Relaxed structures from a DFT study of Al(EtCp)(CH3) adsorbed on Al/Ru-terminated RuAl(110)

They can include metastable forms and reference structures, such as a clean host or a free molecule. Learned potentials proposed many of the starting structures, and made any amorphous part.

A slab (Al33C8H12Ru32), relaxed in rev-vdW-DF2 with the first 32 atoms held:
85
Lattice="10.3674 0 0 -3.4558 9.7744 0 0 0 25" pbc="T T F"
Ru 0.864 1.222 6
Al 3.456 1.222 6
Ru 6.048 1.222 6
Al 8.639 1.222 6
Al 0 3.665 6
Ru 2.592 3.665 6
Al 5.184 3.665 6
Ru 7.776 3.665 6
Ru -0.864 6.109 6
Al 1.728 6.109 6
Ru 4.32 6.109 6
Al 6.912 6.109 6
Al -1.728 8.553 6
Ru 0.864 8.553 6
Al 3.456 8.553 6
Ru 6.048 8.553 6
Al 0 0 8.116
Ru 2.592 0 8.116
Al 5.184 0 8.116
Ru 7.776 0 8.116
Ru -0.864 2.444 8.116
Al 1.728 2.444 8.116
Ru 4.32 2.444 8.116
Al 6.912 2.444 8.116
Al -1.728 4.887 8.116
Ru 0.864 4.887 8.116
Al 3.456 4.887 8.116
Ru 6.048 4.887 8.116
Ru -2.592 7.331 8.116
Al 0 7.331 8.116
Ru 2.592 7.331 8.116
Al 5.184 7.331 8.116
Ru 0.879 1.241 10.243
Ru 6.055 1.22 10.205
Al 8.636 1.21 10.161
Al 5.165 3.639 10.215
Al -0.016 3.672 10.232
Ru 2.574 3.653 10.25
Ru 7.756 3.684 10.21
Ru -0.879 6.115 10.209
Al 1.744 6.124 10.164
Ru 4.334 6.095 10.219
Al 6.914 6.126 10.205
Al 3.462 8.54 10.217
Ru 6.052 8.549 10.211
Al -1.72 8.563 10.231
Ru 0.861 8.554 10.203
Al 3.468 1.219 10.285
Ru 7.837 0.039 12.287
Ru 9.406 2.392 12.289
Al 6.862 2.461 12.341
Al -1.714 4.88 12.33
Ru 6.052 4.905 12.271
Ru 0.884 4.984 12.288
Ru 2.581 7.258 12.298
Ru 7.761 7.313 12.324
Al -0.024 7.369 12.327
Al 1.789 9.728 12.29
Al -3.393 9.769 12.323
Al 1.714 2.45 12.41
Ru 4.334 2.403 12.447
Al 3.48 4.827 12.365
Al 5.163 7.35 12.36
Ru -0.826 9.77 12.439
Al 0.186 3.523 14.228
H -2.614 7.728 14.418
C 3.419 0.318 14.503
C 4.262 1.537 14.496
C 3.4 2.679 14.492
C 2.033 0.686 14.553
C 1.964 2.212 14.652
H 5.256 1.534 14.949
H 3.695 3.626 14.947
H 0.344 9.165 14.937
H -0.019 0.229 15.055
C -2.358 8.185 15.413
C -2.455 9.703 15.371
H 1.608 2.486 15.67
H -1.353 7.828 15.677
H -1.376 4.699 15.896
C -0.499 4.043 16.007
H 7.288 7.766 16.129
H 1.097 0.301 16.413
H -0.808 3.162 16.595
H 0.261 4.59 16.588

A slab (Al33C8H12Ru32), relaxed in rev-vdW-DF2 with the first 32 atoms held:
85
Lattice="10.3674 0 0 -3.4558 9.7744 0 0 0 25" pbc="T T F"
Ru 0.864 1.222 6
Al 3.456 1.222 6
Ru 6.048 1.222 6
Al 8.639 1.222 6
Al 0 3.665 6
Ru 2.592 3.665 6
Al 5.184 3.665 6
Ru 7.776 3.665 6
Ru -0.864 6.109 6
Al 1.728 6.109 6
Ru 4.32 6.109 6
Al 6.912 6.109 6
Al -1.728 8.553 6
Ru 0.864 8.553 6
Al 3.456 8.553 6
Ru 6.048 8.553 6
Al 0 0 8.116
Ru 2.592 0 8.116
Al 5.184 0 8.116
Ru 7.776 0 8.116
Ru -0.864 2.444 8.116
Al 1.728 2.444 8.116
Ru 4.32 2.444 8.116
Al 6.912 2.444 8.116
Al -1.728 4.887 8.116
Ru 0.864 4.887 8.116
Al 3.456 4.887 8.116
Ru 6.048 4.887 8.116
Ru -2.592 7.331 8.116
Al 0 7.331 8.116
Ru 2.592 7.331 8.116
Al 5.184 7.331 8.116
Ru 0.867 1.224 10.213
Al 3.464 1.219 10.204
Ru 6.066 1.219 10.227
Al 8.634 1.21 10.249
Al 0.012 3.688 10.161
Ru 2.591 3.657 10.198
Al 5.182 3.675 10.219
Ru 7.773 3.664 10.218
Ru -0.872 6.112 10.197
Al 1.721 6.11 10.216
Ru 4.299 6.125 10.224
Al 6.899 6.107 10.214
Ru 0.866 8.544 10.211
Al -1.732 8.553 10.2
Ru 6.035 8.56 10.224
Al 3.454 8.557 10.28
Al 10.357 0.018 12.311
Al 1.771 2.426 12.346
Ru 4.334 2.416 12.293
Al 6.932 2.432 12.333
Ru -0.804 2.523 12.288
Ru 0.851 4.837 12.282
Al -1.734 4.919 12.339
Al 3.458 4.853 12.302
Ru 6.061 4.882 12.322
Al -0.01 7.302 12.31
Al 5.193 7.309 12.335
Ru -2.583 7.354 12.285
Al 1.709 9.746 12.293
Ru -0.871 9.758 12.283
Ru 2.555 7.275 12.443
Ru 4.321 9.74 12.549
Al 8.802 1.392 14.279
H 6.201 5.166 14.415
C 2.544 8.481 14.407
H 1.645 9.067 14.633
C 2.611 7.074 14.683
C 3.883 9.088 14.658
H 1.76 6.47 15.001
H 3.797 4.654 15.068
C 3.972 6.781 15.132
C 4.716 7.94 15.1
H 7.268 0.111 15.421
H 5.77 8.027 15.371
C 5.865 5.101 15.487
C 4.382 5.421 15.611
H 6.091 4.084 15.837
H 6.502 5.814 16.032
C 9.077 1.716 16.201
H -0.505 2.474 16.334
H 9.384 0.802 16.734
H 8.161 2.092 16.685
H 4.071 5.326 16.669

A slab (Al33C8H12Ru32), relaxed in rev-vdW-DF2 with the first 32 atoms held:
85
Lattice="10.3674 0 0 -3.4558 9.7744 0 0 0 25" pbc="T T F"
Ru 0.864 1.222 6
Al 3.456 1.222 6
Ru 6.048 1.222 6
Al 8.639 1.222 6
Al 0 3.665 6
Ru 2.592 3.665 6
Al 5.184 3.665 6
Ru 7.776 3.665 6
Ru -0.864 6.109 6
Al 1.728 6.109 6
Ru 4.32 6.109 6
Al 6.912 6.109 6
Al -1.728 8.553 6
Ru 0.864 8.553 6
Al 3.456 8.553 6
Ru 6.048 8.553 6
Al 0 0 8.116
Ru 2.592 0 8.116
Al 5.184 0 8.116
Ru 7.776 0 8.116
Ru -0.864 2.444 8.116
Al 1.728 2.444 8.116
Ru 4.32 2.444 8.116
Al 6.912 2.444 8.116
Al -1.728 4.887 8.116
Ru 0.864 4.887 8.116
Al 3.456 4.887 8.116
Ru 6.048 4.887 8.116
Ru -2.592 7.331 8.116
Al 0 7.331 8.116
Ru 2.592 7.331 8.116
Al 5.184 7.331 8.116
Ru 0.845 1.214 10.247
Al 3.437 1.201 10.22
Ru 6.033 1.237 10.204
Al 8.625 1.228 10.229
Al 0.014 3.683 10.163
Ru 2.602 3.658 10.217
Al 5.177 3.671 10.196
Ru 7.758 3.672 10.208
Ru -0.865 6.108 10.204
Al 1.736 6.103 10.219
Ru 4.328 6.104 10.217
Al 6.925 6.126 10.221
Al 3.447 8.535 10.163
Ru 0.863 8.553 10.204
Al -1.717 8.553 10.29
Ru 6.058 8.568 10.251
Al 5.143 0.013 12.317
Al 6.926 2.428 12.324
Ru -0.847 2.55 12.28
Ru 4.334 2.465 12.286
Ru 0.85 4.818 12.297
Ru 6.028 4.861 12.288
Al 8.605 4.928 12.34
Al 0.058 7.289 12.288
Ru 2.659 7.365 12.298
Ru 4.23 9.721 12.285
Al 10.357 0.013 12.398
Al 1.758 2.39 12.357
Al 3.433 4.902 12.368
Ru -2.54 7.335 12.445
Al 5.254 7.315 12.362
Ru -0.836 9.749 12.461
Al 8.817 1.094 14.221
C 1.659 0.307 14.493
C -1.741 7.73 14.492
C 7.241 8.099 14.486
C -0.896 8.962 14.556
C -3.229 9.604 14.641
H 4.637 1.117 14.903
H 1.924 1.271 14.931
H -1.38 6.804 14.946
H 6.477 7.471 14.948
H 1.133 8.295 14.942
C 0.358 8.928 15.418
H 10.235 0.07 15.665
C 4.4 0.51 15.796
H 7.273 2.293 15.902
C 8.17 1.662 15.999
H 5.331 0.382 16.366
H 3.7 1.091 16.416
H 0.081 8.397 16.35
H 8.942 2.251 16.522
H 7.912 0.8 16.637

A slab (Al33C8H12Ru32), relaxed in rev-vdW-DF2 with the first 32 atoms held:
85
Lattice="10.3674 0 0 -3.4558 9.7744 0 0 0 25" pbc="T T F"
Ru 0.864 1.222 6
Al 3.456 1.222 6
Ru 6.048 1.222 6
Al 8.639 1.222 6
Al 0 3.665 6
Ru 2.592 3.665 6
Al 5.184 3.665 6
Ru 7.776 3.665 6
Ru -0.864 6.109 6
Al 1.728 6.109 6
Ru 4.32 6.109 6
Al 6.912 6.109 6
Al -1.728 8.553 6
Ru 0.864 8.553 6
Al 3.456 8.553 6
Ru 6.048 8.553 6
Al 0 0 8.116
Ru 2.592 0 8.116
Al 5.184 0 8.116
Ru 7.776 0 8.116
Ru -0.864 2.444 8.116
Al 1.728 2.444 8.116
Ru 4.32 2.444 8.116
Al 6.912 2.444 8.116
Al -1.728 4.887 8.116
Ru 0.864 4.887 8.116
Al 3.456 4.887 8.116
Ru 6.048 4.887 8.116
Ru -2.592 7.331 8.116
Al 0 7.331 8.116
Ru 2.592 7.331 8.116
Al 5.184 7.331 8.116
Ru 0.857 1.224 10.211
Al 3.455 1.232 10.216
Ru 6.044 1.215 10.202
Al 8.644 1.22 10.209
Ru 2.582 3.679 10.22
Al 5.186 3.656 10.208
Ru 7.783 3.668 10.226
Ru -0.854 6.104 10.231
Ru 4.323 6.102 10.216
Al 6.917 6.112 10.214
Ru 6.047 8.549 10.194
Al -1.733 8.551 10.204
Ru 0.858 8.557 10.218
Al 3.465 8.562 10.154
Al 0.005 3.664 10.278
Al 1.717 6.094 10.258
Al 1.764 2.421 12.297
Al 6.94 2.426 12.302
Ru 4.348 2.458 12.309
Al 3.426 4.887 12.309
Ru 6.019 4.886 12.29
Al 8.61 4.921 12.336
Al 0.029 7.31 12.319
Al 5.204 7.33 12.329
Ru -2.599 7.361 12.306
Ru 2.643 7.41 12.294
Ru 4.266 9.731 12.262
Ru -0.878 9.758 12.285
Al 6.867 9.773 12.304
Al 5.143 0.031 12.364
Ru -0.849 2.418 12.416
Ru 0.827 4.84 12.594
Al 1.977 6.231 14.284
H 7.602 7.496 14.355
C 8.575 2.823 14.488
C -0.356 2.909 14.492
C 0.039 4.331 14.689
H 8.028 1.946 14.84
C 8.072 4.179 14.768
H 0.28 2.111 14.881
H 7.018 4.418 14.937
C -1.231 5.049 14.952
H -0.463 7.043 15.16
C 7.779 7.181 15.42
H 0.806 4.47 15.468
C -1.283 6.416 15.56
H 6.901 6.595 15.726
H -2.568 8.116 15.996
C 2.402 6.371 16.204
H 3.167 7.149 16.341
H 2.815 5.42 16.581
H -1.054 6.289 16.637
H 1.536 6.634 16.83

A slab (Al33C8H12Ru32), relaxed in rev-vdW-DF2 with the first 32 atoms held:
85
Lattice="10.3674 0 0 -3.4558 9.7744 0 0 0 25" pbc="T T F"
Ru 0.864 1.222 6
Al 3.456 1.222 6
Ru 6.048 1.222 6
Al 8.639 1.222 6
Al 0 3.665 6
Ru 2.592 3.665 6
Al 5.184 3.665 6
Ru 7.776 3.665 6
Ru -0.864 6.109 6
Al 1.728 6.109 6
Ru 4.32 6.109 6
Al 6.912 6.109 6
Al -1.728 8.553 6
Ru 0.864 8.553 6
Al 3.456 8.553 6
Ru 6.048 8.553 6
Al 0 0 8.116
Ru 2.592 0 8.116
Al 5.184 0 8.116
Ru 7.776 0 8.116
Ru -0.864 2.444 8.116
Al 1.728 2.444 8.116
Ru 4.32 2.444 8.116
Al 6.912 2.444 8.116
Al -1.728 4.887 8.116
Ru 0.864 4.887 8.116
Al 3.456 4.887 8.116
Ru 6.048 4.887 8.116
Ru -2.592 7.331 8.116
Al 0 7.331 8.116
Ru 2.592 7.331 8.116
Al 5.184 7.331 8.116
Ru 0.857 1.222 10.21
Al 3.456 1.232 10.216
Ru 6.045 1.215 10.202
Al 8.646 1.221 10.21
Ru 2.583 3.679 10.22
Al 5.186 3.655 10.207
Ru 7.783 3.668 10.225
Ru -0.853 6.102 10.231
Ru 4.323 6.102 10.215
Al 6.918 6.112 10.213
Al -1.733 8.549 10.205
Ru 6.047 8.55 10.195
Ru 0.858 8.557 10.218
Al 3.466 8.562 10.155
Al 0.005 3.662 10.279
Al 1.717 6.094 10.257
Al 1.763 2.42 12.295
Al 6.94 2.426 12.305
Ru 4.347 2.458 12.309
Al 3.427 4.888 12.31
Ru 6.02 4.885 12.286
Al 8.613 4.916 12.339
Al 0.028 7.31 12.318
Al 5.203 7.33 12.327
Ru -2.6 7.356 12.307
Ru 2.643 7.411 12.293
Ru 4.268 9.732 12.263
Ru -0.878 9.757 12.285
Al 6.869 9.771 12.307
Al 5.143 0.032 12.364
Ru -0.849 2.418 12.419
Ru 0.831 4.841 12.591
Al 1.969 6.237 14.283
H 7.497 7.339 14.372
C 8.609 2.813 14.508
C -0.323 2.908 14.494
C 0.065 4.333 14.693
C 8.101 4.163 14.799
H 8.072 1.929 14.858
H 0.322 2.114 14.872
H 7.046 4.396 14.968
C -1.209 5.041 14.971
H -0.478 7.055 15.118
C 7.769 7.146 15.445
H 0.836 4.468 15.469
C -1.27 6.417 15.558
H 6.931 6.572 15.867
H -2.56 8.129 15.934
C 2.4 6.399 16.201
H 3.011 7.301 16.354
H 2.997 5.53 16.525
H -1.002 6.32 16.63
H 1.519 6.466 16.856
